The reaction Al* + F* + H(Me2amd)(g) → Al(Me2amd)* + HF(g) (Me2amd = N,N'-dimethylacetamidinate) at a top Al atom (originally bonded to 5 F) on α-phase AlF3(11-20) (1.39 nm² supercell) was studied in rev-vdW-DF2//r²SCAN+rVV10 (remark: not checked against measurements), where its reaction energy of the ligand's uptake equals -0.78 eV.